DFT results

According to HSE06, Ge3C in No. 160 (remark: doubtful: it includes the strain energy of another functional's geometry) has a formation energy per atom of 0.60 eV per atom.
At the r2SCAN level, TiTa2Ru in No. 71 shows a formation energy per atom of -0.37 eV per atom.
According to r²SCAN+D3(BJ), Lu3AlC2F4 in No. 8 (remark: doubtful: it includes the strain energy of another functional's geometry) has a formation energy per atom of -2.48 eV per atom.
According to BLYP, stannite-type copper cadmium tin sulfide has a formation energy per atom of -0.45 eV per atom.